First-principles data

Mg4STe3 (space group Pmn2_1), native Mg interstitial (Mg_i) | HSE06 (remark: further charges may be stable) | (2+/1+) level relative to the valence band maximum 2.21 eV | (2+/1+) level's depth below the conduction band minimum 1.13 eV | (1+/0) level relative to the valence band maximum 2.71 eV | (1+/0) level's depth below the conduction band minimum 0.62 eV